Calculated properties

formula  space group  system  method  remark  result
amorphous In-Ga-Zn-O (In:Ga:Zn = 10:1:1)  -  O atom (bonded to 4 In; to 3 In without the defect; 3.85 Å from the defect) at interstitial H (charge +1; as a hydroxyl; nearest metals In at 2.5 Å, In at 2.7 Å, Zn at 2.7 Å, In at 2.9 Å and In at 3.1 Å)  r2SCAN  not checked against measurements; a learned potential made the glass; without the cell's charged background, about 0.2 eV higher per unit of positive charge; with the core hole its sign may differ  initial-state O 1s binding energy relative to the average for oxygen in the defect-free film 0.11 eV; initial-state ΔBE(O 1s) vs. the same atom without the defect 0.34 eV
cyclo-CH(O)CH2CHCHCHCH2CH2CH adsorbed on Cu(111)  -  -  r2SCAN+rVV10//rev-vdW-DF2  the same calculation in rev-vdW-DF2 missed its lab check  formation energy referenced to gas-phase H2O, CH4 and H2 9.38 eV
TiSi2  Fddd  Cl trapped at a vacancy of Si, Cl next to 5 Ti and 9 Si, including the vacancy's formation, Cl taken from HCl with release of H2, removed Si referred to the pure element  PBEsol on rescaled r2SCAN geometries  not checked against measurements  E_sol (no ZPE) 2.02 eV; ΔE_sol (with r2SCAN ZPE correction) 2.01 eV
ZnEt2 adsorbed on hydroxylated hexagonal La2O3(0001), with 10.0 OH per nm²  -  not dissociated, surface concentration 0.83E14 cm-2  r2SCAN+rVV10  one of several forms of this termination; the surface is metastable, as it has a lower form  net Bader charge of the adsorbate -0.10 e; ΔE_vac on adsorption 0.63 eV
substitutional W at a site 0.7 Å below the Ru(10-10) surface  -  -  rev-vdW-DF2  -  height h of W above the top atoms of the bare surface -0.69 angstrom; distance of W from the ideal lattice position 0.01 angstrom; r(W–nearest Ru) 2.63 angstrom; atoms-in-molecules (AIM) charge of tungsten 0.74 e; max. host atom displacement 0.04 angstrom
amorphous Ga-Zn oxide (Ga:Zn = 5:1)  -  Ga atom (bonded to 5 O; 3.85 Å from the defect) at interstitial H (charge +1; as a hydroxyl; nearest metals Ga at 2.4 Å, Ga at 2.6 Å, Ga at 2.6 Å, Ga at 2.8 Å and Ga at 3.4 Å)  HSE06 on r2SCAN geometries  such values missed their lab check; a learned potential made the glass; includes a lasting rearrangement of the glass  ⁷¹Ga NMR quadrupolar coupling parameter C_Q 26.7 MHz
gas-phase reaction WCl5(NH2)⁻ → WCl4(NH2) + Cl⁻  -  -  ωB97M-V//ωB97X-D3(BJ)  not checked against measurements; far from the other functionals  fragmentation energy at 0 K 2.15 eV
a-InGaZnO4 at a low density of 5.53 g/cm³  -  O atom (bonded to 2 Ga and 1 Zn at 1.84 to 1.98 Å), quenched sample no. 4, free of defects  HSE06 on r2SCAN geometries  such values missed their lab check; a learned potential made the glass  ¹⁷O quadrupole coupling constant (C_Q) 5.15 MHz
dried amorphous SiO2, with strained, exposed Si and 1.4 free OH per nm²  -  reaction O-H* + GeCl4 → O-GeCl3* + HCl, 1.45 nm² cell  r2SCAN+rVV10  one patch of a glass that a learned potential made; the slab has a lower form  transition-state Bader charge of the reacting O atom -1.41 e; transition-state Bader charge of the reacting H atom 0.57 e; transition-state Bader charge of the reacting Ge atom 2.07 e; transition-state Bader charge of the reacting Cl atom -0.59 e
(10-10)-oriented β-Si3N4 with surface concentrations of 4.5 × 10¹⁴ NH2/cm² and 4.5 × 10¹⁴ NH/cm²  -  C atom (in C6H18HfN3; bonded to 3 H and N; one of 6 alike) of the adsorbed product of the step N-H* + Hf(NMe2)4 → N-Hf(NMe2)3* + HNMe2, θ = 0.76 nm⁻²  r2SCAN ΔSCF on r2SCAN+rVV10 geometries  its lab check passed, but had no case like this; the product may have lower forms  C 1s core-level binding energy (CLBE, from the surface's pre-adsorption vacuum level, aligned to one measured peak) 289.46 eV
monoclinic As2Se3  P21/c  interstitial Mg  HSE06  -  r_min(Mg–Se), charge state q = +2 2.66 angstrom; r_min(Mg–Se), charge state q = 0 2.54 angstrom
Ir on Pt's site beside a vacancy of S in free-standing monolayer 1T-PtS2  -  -  HSE06  such sites, shapes and spins missed their lab check  total magnetic moment (spin only) in charge state +1 0.0 Bohr magnetons; separation between the Ir atom and its closest neighbour, S, for q = +1 2.27 angstrom; net Bader charge of Ir in the +1 charge state 0.50 e; total magnetic moment (spin only) in charge state 0 1 Bohr magnetons; separation between the Ir atom and its closest neighbour, S, for q = 0 2.28 angstrom; net Bader charge of Ir in the 0 charge state 0.52 e
H elimination from adsorbed cyclo[C(CHCH2)CCCHCH] to adsorbed cyclo[C(CHCH)CCCHCH] plus adsorbed H on the Si-terminated NiSi2(111) surface  -  -  r2SCAN+rVV10//rev-vdW-DF2  the same calculation in rev-vdW-DF2 missed its lab check  ETS − EIS, with the adsorbed reactant as initial state 1.34 eV
bare (-111) surface of monoclinic HfO2  -  C atom (in C2H3O2; bonded to 3 H and C) of reacted acetic acid (split into C2H3O2 (on Hf) and H (on O)), θ = 0.76 nm⁻²  r2SCAN on r2SCAN+rVV10 geometries  other products may be lower  Bader effective charge of carbon in the ground state -0.01 e; q_Bader(C) with the core hole (hole charge included) -1.12 e; increase in the adsorbate's Bader electron population with the core hole (an overestimate of the charge transfer) 0.15
dissociation of adsorbed SiH3F into adsorbed SiH2F and H on the Co/Si-terminated CoSi(100) surface  -  -  r2SCAN+rVV10//rev-vdW-DF2  not checked against measurements; the slab's lower magnetic state isn't used  reaction energy at infinite separation of the adsorbed species -0.51 eV
2H-MoSe2 (P63/mmc) with V on 12.5% of the Mo sites (2.0×10²¹ cm⁻³)  -  bulk layered crystal, periodic array of neutral dopants, at the undoped r2SCAN+rVV10 lattice, no spin-orbit coupling  LAK on r2SCAN+rVV10 geometries  the same calculation in HSE06 missed its lab check; the sampled k-points may miss some valleys  optical m* for p-type carriers 1.09 m_e; unscreened plasma frequency 1.60 eV
coupled transfer of 2 e⁻ and 2 H⁺ to the [Au(OH)4]⁻ anion in water to form [Au(OH)2]⁻ plus 2 H2O  -  -  PBE0-D3(BJ)/SMD//B3LYP-D4 with 12 explicit outer waters  the method's mean absolute error on like measurements is 0.19 V  standard reduction potential E° versus the standard hydrogen electrode 1.12 V
tetragonal rutile SnO2  -  Zn_Sn, most stable configuration of each charge state  DD-r2SCAN  the supercell may bias an open shell's anisotropy; not checked against measurements  min eig(Pij), elastic dipole tensor, q = -1, EF − E_VBM = 0 (positive for expansion) 1.3 eV; intermediate principal double-force moment of the defect (elastic dipole, positive = expansive), charge -1, Fermi level at the top of the valence band 1.8 eV; highest elastic dipole principal value for the defect with charge -1, Fermi level at the top of the valence band (expansion positive) 7.4 eV
clean Mo(110) surface  -  tetrakis(dimethylamido)molybdenum adsorbed on a full inhibitor layer of acetylacetone (enol) (bound by Hacac → C5H7O2* + ½ H2; 3.3 per nm²), 1.54 nm² periodic slab, gas held at 10 Pa  transition-state theory on rev-vdW-DF2//r2SCAN+rVV10  not checked against measurements; with estimated vibrations  log10 of the equilibrium fractional coverage by the intact molecule at 250 °C, ignoring reactions -9.6
amorphous oxide of In and Zn in the atomic ratio 1:3  -  O atom (bonded to 2 In and 2 Zn at 2.01 to 2.16 Å), quenched sample no. 3, free of defects  HSE06 on r2SCAN geometries  such values missed their lab check; a learned potential made the glass  ¹⁷O quadrupole coupling constant (C_Q) -2.28 MHz
GaN  -  As_Ga, charge +1, spin 1/2, about C3v symmetry, nucleus: Ga with 4 N at 1.95 Å, 3.03 Å from the atom with the most spin  HSE06  this charge is never the stable one; the isotropic part lacks core polarization  isotropic hf interaction constant a of ⁶⁹Ga -10.4 MHz; b(⁶⁹Ga) (axial hf term, A∥ = a + 2b) 0.56 MHz
wurtzite AlN  P63mc  vacancy of Al next to interstitial H, charge +1, spin 3/2, about Cs symmetry  r2SCAN on HSE06 geometries  a state with opposed spins is lower; the ground state is unsure  total spin population on the Al atoms 0.01 electrons; total spin population on the H atoms 0.04 electrons; total spin population on the N atoms 2.94 electrons
wurtzite AlN with 16.7% Li and 16.7% V on the cation sublattice  -  fully relaxed, single Al32Li8V8N48 SQS  r2SCAN+rVV10  -  mean qB(Al) 2.50 e; mean qB(Li) 0.88 e; mean qB(V) 1.96 e; mean qB(N) -2.14 e
dipolar dissociation (DD) channel e⁻ + CoOBr → O⁻ + [CoBr]⁺ + e⁻ (gas phase)  -  -  CCSD(T)//ωB97X-D3(BJ)  not checked against measurements  thermochemical threshold at 0 K 11.57 eV
Pd adatom on Pd2Si(11-20) (Fe2P prototype, Pd-terminated)  -  ideal bulk truncation, energetically most favorable termination  RPBE  the same calculation in r2SCAN missed its lab check on pure metals' adatoms; this ideal face wouldn't be stable in equilibrium; the crystal distorts easily, so it may depend on the cell  migration energy barrier in the [001] direction 0.72 eV; hopping barrier along [001] measured from the deepest metastable state on the hop path 0.29 eV
amorphous In-Ga-Zn-O (In:Ga:Zn = 3:1:2)  -  In atom (bonded to 4 O and 1 H; to 5 O without the defect; 1.90 Å from the defect) at an O vacancy holding one H (charge +1; as H on metal; the missing O was bonded to 2 In and 2 Zn; nearest metals Zn at 1.8 Å, In at 2.1 Å, In at 2.5 Å, Zn at 2.6 Å and In at 3.1 Å)  HSE06 on r2SCAN geometries  such values missed their lab check, which had only other elements; a learned potential made the glass  C_Q (e²qQ/h) of ¹¹⁵In -104 MHz
gas-phase reaction SiH4 → SiH2 + H2  -  -  optB88-vdW//PBE0-D3(BJ)  the same calculation in ωB97M-V missed its lab check on main-group barriers; the saddle lies below the separated products  ΔH‡(298 K), single step 215.0 kJ/mol
Ir(111) with one fcc-bound O atom per four top-layer Ir atoms (2×2 periodicity)  -  surface Ir atom (bonded to 9 Ir, and to N of the adsorbate; 1.0 Å below the adsorbate-free surface's top heavy atom; one of 2 alike) beside intact adsorbed Sn(NMe2)4, θ = 0.98 nm⁻²  r2SCAN ΔSCF on r2SCAN+rVV10 geometries  its lab check passed, but had no case like this; partly dissociated, with a bond stretched by over 18%  Ir 4f7/2 binding energy (referenced to the Fermi level, calibrated to one measured line) 60.45 eV; ΔEB(Ir 4f7/2) relative to the substrate line -0.36 eV; initial-state contribution to the Ir 4f7/2 core-level shift relative to the substrate peak -0.47 eV; final-state contribution to the Ir 4f7/2 core-level shift relative to the substrate peak 0.11 eV
(100)-(2×1) Si0.5Ge0.5 with one H on each dimer atom  -  etch step (*Ge)2(*GeH)SiH + Cl2(g) → (*Ge)2SiHCl + *GeHCl (Cl2 breaking the Si-Ge dimer bond), Si site, starting bonds (Å): H 1.49, Ge 2.38, Ge 2.39, Ge 2.44, cell 1.22 nm²  HSE06-D3(BJ)//r2SCAN+rVV10 with a ωB97M-V cluster correction  not checked against measurements; one random arrangement of the alloy  energy of adsorption before the reaction step (negative if bound) -0.16 eV; reaction energy from the separated reactants to the product -3.28 eV
bare W(110) surface  -  ordered monolayer of the thiol C6H5F9S (R-SH → RS* + ½ H2, R = 1H,1H,2H,2H-perfluorohexyl), molecular coverage 2.83 nm⁻², 1 per periodic cell  rev-vdW-DF2  this kind of calculation missed its lab check  z_max(molecules) − z_max(uncoated surface), excluding H atoms 8.5 angstrom
HCl adsorbed on the Cl-precovered (8.1 nm⁻²), Si-terminated (112) surface of tetragonal MoSi2  -  1.24 nm² surface supercell  rev-vdW-DF2  this method missed its lab check on clean surfaces; the surface itself rearranges; the layer rearranges into a lower form than its reference; may include a further rebuilding of the surface  adsorption energy, with more negative values meaning stronger binding -0.20 eV; coverage-induced change in adsorption energy from the clean surface (positive if weaker) 0.08 eV
amorphous In-Ga-Zn-O (In:Ga:Zn = 2:1:1)  -  In atom (bonded to 6 O at 2.10 to 2.34 Å), quenched sample no. 2, free of defects  r2SCAN with semicore states  such values missed their lab check, which had only other elements; a learned potential made the glass  C_Q (e²qQ/h) of ¹¹⁵In -99 MHz